First-principles data

a-InGaZnO (In:Ga:Zn = 1:3:2), Ga atom (bonded to 4 O at 1.82 to 1.90 Å) (the higher in coupling of 2 such), defect-free, quenched sample 1 / HSE06 on r2SCAN geometries (remark: such values missed their lab check; a learned potential made the glass) / C_Q(⁷¹Ga) 27.7 MHz
MgO (Fm-3m), Ce on Mg's site / HSE06 hybrid DFT / Ce–O nearest-neighbour bond length for charge +2 2.18 Å / displacement of Ce from the lattice site in charge state +2 0.00 Å / Ce–O nearest-neighbour bond length for charge +1 2.25 Å / displacement of Ce from the lattice site in charge state +1 0.00 Å
CH₂CCCHCHC adsorbate on the Al/Ir-terminated IrAl(110) facet / rev-vdW-DF2 / shortest interfacial C–Al bond, adsorbate C to surface Al 2.00 Å / shortest interfacial C–Ir bond, adsorbate C to surface Ir 2.02 Å / longest C-C bond length in the adsorbate 1.41 Å
monoclinic Ir₄Si₅ (No. 11) / r2SCAN+rVV10//rev-vdW-DF2 / Δ_fH at T = 298 K within the harmonic approximation -0.705 eV per atom
gaseous Ni(CO)2(NCMe)⁻, doublet, anion of: (acetonitrile)dicarbonylnickel / ωB97X-D3(BJ) / stockholder (Hirshfeld) charge on Ni -0.09 e / stockholder (Hirshfeld) charge on each carbon monoxide ligand -0.21 e / Hirshfeld charge on the acetonitrile ligand -0.50 e / spin population (Hirshfeld) of the nickel atom 0.01 / net spin population on each carbon monoxide ligand by Hirshfeld partitioning 0.09 / Hirshfeld spin population on the acetonitrile ligand 0.82
a-TiO₂ with an OH site density of 4.1 sites/nm², reaction O-H* + HfCp2Me2 → O-Hf(C5H5)2Me* + CH4 (HfCp2Me2 = bis(cyclopentadienyl)dimethylhafnium), 1.46 nm² cell, gas at 10 Pa / transition-state theory on r2SCAN+rVV10 (remark: not checked against measurements; one patch of a glass that a learned potential made) / E_a for desorption of the gaseous product (Arrhenius, 250 °C) 0.16 eV / log10 of the prefactor of desorption of the gaseous product in s⁻¹ at 250 °C 13.0 / log10 k_des (k_des in s⁻¹) for the gaseous product at 250 °C 11.4
reaction Ti(N(CH3)2)2Cp(NH)* + H* → Ti(N(CH3)2)Cp(NH)* + HN(CH3)2* on N/Ti-terminated TiN(100) / harmonic transition-state theory on optB88-vdW//rev-vdW-DF2 (remark: the same calculation in rev-vdW-DF2 missed its lab check on barriers) / 200 °C forward rate constant per site at unit coverages, log10(k/s⁻¹) -0.6 / 300 °C forward rate constant per site at unit coverages, log10(k/s⁻¹) 1.7 / 400 °C forward rate constant per site at unit coverages, log10(k/s⁻¹) 3.3 / log10 of the site-normalized backward rate constant in s⁻¹ at unit coverages, 300 °C -7.5
electron-impact ion-pair formation of Au⁺ and O⁻ from gas-phase AuO / r2SCAN-D4//ωB97X-D3(BJ) (remark: not checked against measurements; includes a large, rough spin-orbit shift) / 0 K thermochemical limit for the reaction 10.76 eV
a-Ta₂O₅ with an OH site density of 4.7 sites/nm², reaction [C2H5O]* + Hf(NMe2)4 → NMe2* + [C2H5O]Hf(NMe2)3 (Hf(NMe2)4 = tetrakis(dimethylamido)hafnium) at a full inhibitor layer of ethanol (bound by EtOH + OH* → C2H5O* + H2O; 4.7 per nm²), 1.27 nm² cell / r2SCAN+rVV10 (remark: not checked against measurements; in the adsorbed product the ligand only bridges to the surface; one patch of a glass that a learned potential made; the slab has a lower form) / ΔE_rxn (separated reactants → adsorbed products) -1.43 eV
dissociative electron attachment to gas-phase RuCl₂Br₂ yielding Br⁻ and RuCl₂Br / r2SCAN-D4//ωB97X-D3(BJ) (remark: not checked against measurements) / 0 K thermochemical limit for the reaction -1.18 eV
Cu₂O(100) with a bridging OH density of 5.6 nm⁻², as a model of the native oxide on Cu, dicarbonyl(methylcyclopentadienyl)(nitrosyl)molybdenum adsorbed, 1.43 nm² cell / transition-state theory on r2SCAN+rVV10 (remark: not checked against measurements) / E_a(molecular desorption, 250 °C) in the Arrhenius rate law 0.80 eV / lg(A/s⁻¹) for desorption of the undissociated molecule, T = 250 °C 18.0 / log10 of the rate coefficient for molecular desorption in s⁻¹ at 150 °C 8.5 / log10 of the rate coefficient for molecular desorption in s⁻¹ at 250 °C 10.3 / log10 of the rate coefficient for molecular desorption in s⁻¹ at 350 °C 11.6 / log10 of the rate coefficient for molecular desorption in s⁻¹ at 450 °C 12.4
aqueous conversion of [Ta(C7H3NO4)(OH)3(H2O)] (pentagonal bipyramidal, singlet, ligand bound by 2 carboxyl O and 1 ring N) to [Ta(C7H3NO4)(OH)3] (octahedral, singlet, ligand bound by 2 carboxyl O and 1 ring N), balanced by liquid water; ligand, in any protonation state: dipicolinate / r2SCAN-D4/SMD//B3LYP-D4 with no outer waters (remark: not checked against measurements) / standard free energy change ΔG° at 25 °C 23.0 kJ mol⁻¹
AlAs, fluorine-for-arsenic substitution (F_As), neutral, F relaxed off the site, like an interstitial beside a vacancy / PBEsol (partly with r2SCAN force constants) + T-matrix and Boltzmann transport (remark: the same calculation in r2SCAN missed its lab check) / κ_L at 300 K with 1 × 10¹⁷ defects/cm³ 70.3 W/(m·K) / lattice component of the thermal conductivity at 300 K with 1 × 10¹⁸ defects per cm³ 67.9 W/(m·K) / phonon thermal conductivity at 300 K and a defect density of 1 × 10¹⁹ cm⁻³ 53.0 W/(m·K) / κ_latt(300 K) at a defect concentration of 1×10²⁰ cm⁻³ 24.0 W/(m·K) / κ_ph (T = 300 K, n_def = 1 × 10²¹ cm⁻³) 8.23 W/(m·K)
gas-phase dissociation TaCl4(SMe)⁻ → TaCl4 + SMe⁻ / ωB97M-V//ωB97X-D3(BJ) (remark: not checked against measurements) / dissociation energy at 0 K 3.42 eV
H2 adsorbed on Si-terminated hexagonal MoSi2(10-11) / r2SCAN+rVV10//rev-vdW-DF2 (remark: the same calculation in rev-vdW-DF2 missed its lab check) / adsorption energy E_ads (negative = bound) -0.05 eV
Al(C₂H₅)₂ + CuI → Al(C₂H₅)₂I + Cu reaction with all species adsorbed on Al-terminated θ-CuAl₂(001) / harmonic transition-state theory on rev-vdW-DF2 (remark: this method missed its lab check on barriers) / 200 °C forward rate constant per site at unit coverages, log10(k/s⁻¹) 5.5 / 300 °C forward rate constant per site at unit coverages, log10(k/s⁻¹) 6.6 / 400 °C forward rate constant per site at unit coverages, log10(k/s⁻¹) 7.4
gas-phase reaction AsBr3 → AsBr2 + Br / a collision-limit estimate on CCSD(T)//PBE0-D3(BJ) (remark: not checked against measurements) / log10 of the upper-bound first-order rate constant (s⁻¹) in the high-pressure limit at 200 °C -9.5 / log10 of the upper-bound first-order rate constant (s⁻¹) in the high-pressure limit at 300 °C -4.9 / log10 of the upper-bound first-order rate constant (s⁻¹) in the high-pressure limit at 400 °C -1.6
tetragonal Pd₂Be (No. 139) / LAK (remark: not checked against measurements) / resistivity–mean free path product for transport along a, constant-λ approximation 8.85 ×10⁻¹⁶ Ω m² / ρ₀λ product along c (constant mean free path approximation) 9.99 ×10⁻¹⁶ Ω m² / product of bulk resistivity and electron mean free path, averaged over current directions, with constant mean free path 9.20 ×10⁻¹⁶ Ω m²
Ru(0001) (clean surface), reaction Ta(NtBu)(NMe2)3 → C10H26N4Ta* + H* (by C-H scission; Ta(NtBu)(NMe2)3 = (tert-butylimido)tris(dimethylamido)tantalum) at a full inhibitor layer of aniline (bound by aniline → C6H6N* + ½ H2; 1.9 per nm²), 1.57 nm² cell, gas at 10 Pa / transition-state theory on r2SCAN+rVV10 (remark: not checked against measurements; with estimated vibrations) / Arrhenius activation energy at 250 °C, relative to the adsorbed state 0.48 eV / log₁₀ of the Arrhenius prefactor for the surface reaction starting from the adsorbed state, in s⁻¹, at 250 °C 8.8 / log10 k_fwd (k_fwd in s⁻¹, adsorbed reactant) at 250 °C 4.2 / log10(k_−1/s⁻¹) for the reverse step at 250 °C 5.5 / base-10 logarithm of the reactive sticking coefficient, 250 °C -5.6
polar orthorhombic (Pca21) Hf0.5Zr0.5O2 with Y on 6.25% of the cation sites, Ce on 3.12% of the cation sites and compensating vacancies on 1.56% of the O sites, stress-free, one quasi-random Zr15Hf14Y2CeO63 cell / DFT-LDA / cell length a 5.211 Å / b-axis lattice constant 5.026 Å / lattice constant c 5.054 Å
HI adsorbed on Si-terminated IrSi(011) (axes b < a < c) / rev-vdW-DF2 (remark: this method missed its lab check; some starts fell apart, so it may be short-lived) / adsorption energy E_ads (negative = bound) -0.43 eV
Zn-Ti co-doped wurtzite Al₀.₆₇Sc₀.₃₃N with 8.33% Zn and 8.33% Ti on the cation sites, stress-free, one quasi-random Al24Sc16Ti4Zn4N48 cell / r2SCAN+rVV10 / cell volume divided by the number of cation sites 23.49 Å^3 / c/a ratio 1.503 / ū (cell-averaged internal parameter) 0.4007
LuB2C (Pbam), r2SCAN structure, axes c < a < b / DFT (PBEsol) / Fermi velocity averaged over the Fermi surface 6.02 ×10⁵ m/s
a shorted capacitor of polar (Pca21) Hf0.5Zr0.5O2 (001) between Pt(110) electrodes, 8 cation planes thick, ordered alloy, fcc Pt strained to fit the film, abrupt single-domain model, polarization counted from cubic fluorite, polarized from bottom to top, with one O moved from the film's outermost layer into the electrode at the bottom interface, one per 79 Å², neutral cell, planes counted from the interface that the polarization points away from / r2SCAN+rVV10 (remark: not checked against measurements; the electrode is strained by up to 5.7%; an electrode reconstructed; the defect is spread over several sites) / layer-resolved defect-induced band shift vs. E_F (cation layer 7) -0.02 eV / layer-resolved defect-induced band shift vs. E_F (cation layer 8) -0.01 eV
attack of F⁻(aq) that cleaves the Hf–O linkage in HfF₃–OSi(OH)₃ (a molecular model of hafnium silicate), 3 further explicit waters, etchant at 1 mol/L, a path on which the metal first binds the new group / LC-ωPBE-D3(BJ)/SMD//B3LYP-D4 (remark: this method missed its lab check; rough, as its top isn't a saddle; the metal has fewer neighbors than in many solids, so may react far more easily than its film; the metal may hold too few waters; ωB97M-V's barriers on metals are below measured ones; forms with a further bridge, which can be much lower, were left out) / free energy of activation ΔG_act (25 °C, max. rise from reactants or any prior minimum) 58.2 kJ mol⁻¹ / log10(k_Eyring/s⁻¹) per bond at 25 °C with 1 mol/L etchant 2.6
Si (Fd-3m), cleavage through a sheet of interstitial H in the (111) plane, 7.8 H per nm² or 1 per primitive cell of the plane, neutral cell, cut between atomic planes 2.36 Å apart / r2SCAN meta-GGA (remark: the guests' form in the crystal is probably only metastable) / traction at a rigid opening displacement of 0.25 Å 6.71 GPa / traction at a rigid opening displacement of 0.36 Å 7.15 GPa / traction at a rigid opening displacement of 0.45 Å 7.02 GPa / traction at a rigid opening displacement of 0.65 Å 3.70 GPa / traction at a rigid opening displacement of 0.9 Å 2.16 GPa / traction at a rigid opening displacement of 1.4 Å 0.84 GPa
α-Ga₂O₃, hydrogen-for-oxygen substitution (H_O), charge +1, no free-carrier scattering, 1e20 defects/cm³ / PBEsol (partly with r2SCAN force constants) + T-matrix and Boltzmann transport (remark: the same calculation in r2SCAN missed its lab check on dopants that give free carriers; the defect's scattering is probably a little low) / average phonon-defect relaxation rate 1/τ at 1.5 THz, force-constant change only 0.92 ns⁻¹ / average phonon-defect relaxation rate 1/τ at 2 THz, force-constant change only 3.5 ns⁻¹ / average phonon-defect relaxation rate 1/τ at 3 THz, force-constant change only 39 ns⁻¹ / average phonon-defect relaxation rate 1/τ at 4 THz, force-constant change only 45 ns⁻¹ / average phonon-defect relaxation rate 1/τ at 6 THz, force-constant change only 51 ns⁻¹ / average phonon-defect relaxation rate 1/τ at 8 THz, force-constant change only 59 ns⁻¹
neutral Be atom interacting with a neutral Hf atom in vacuum, lowest electronic state found, relative to the separate atoms / scalar-relativistic PBE0 (remark: not checked against measurements; lacks spin-orbit coupling, which matters here) / interatomic potential at 1.3 Å 9.788 eV / interatomic potential at 1.4 Å 6.691 eV / interatomic potential at 1.5 Å 4.663 eV / interatomic potential at 1.6 Å 3.271 eV / interatomic potential at 1.8 Å 1.364 eV / interatomic potential at 2 Å 0.006 eV
gas-phase reaction AlH3(NMe3) → AlH2(NMe3) + H / r2SCAN-D4//PBE0-D3(BJ) (remark: not checked against measurements) / reaction enthalpy for bond cleavage at 298 K 352.9 kJ mol⁻¹
reaction Al(CH3CH(CH2)CH3)(Me-amd)* → Al(CH3CH(CH2)CH3)* + Me-amd* on Al-terminated RuAl(100), Me-amd: N,N'-dimethylacetamidinate / r2SCAN+rVV10//rev-vdW-DF2 (remark: this method puts whole depositions too far uphill) / ΔE_rxn (species adsorbed separately) 0.42 eV
SiO₂ (amorphous, 4.1 surface OH per nm²), C atom (in C4H11OSi; bonded to 3 H and Si; one of 2 alike) of the adsorbed product of the step O-H* + SiMe3(OEt) → O-SiMe2(OEt)* + CH4, coverage 0.69 per nm² / HSE06 ΔSCF on r2SCAN+rVV10 geometries (remark: its lab check passed, but had no case like this; one small patch, and a learned potential made the glass; the surface is metastable, as it has a lower form; the product may have lower forms) / C 1s binding energy (referenced to the vacuum level of the adsorbate-free surface, calibrated to one measured line) 289.87 eV
perovskite SrTiO₃:Mg,Ta (1 Mg_Ti + 2 Ta_Ti per 8 f.u.), lowest arrangement found, stress-free, space group P4, pseudocubic axes a ≤ b ≤ c / DFT-LDA (remark: the same calculation in r2SCAN+rVV10 missed its lab check; the cell is polar, so this may be a frozen ferroelectric's response; omits the quantum motion that keeps real SrTiO3 non-polar) / frequency of the a-polarised soft phonon 70 cm⁻¹ / soft-mode frequency ω_s in the b direction 70 cm⁻¹ / soft-mode wavenumber along c 133 cm⁻¹ / relative weight of the soft mode in the phonon part of the permittivity (E ∥ a) 0.74 / relative contribution of the soft mode to the lattice dielectric constant along b 0.74 / soft-mode fraction of the ionic dielectric tensor component ε_ion,cc 0.15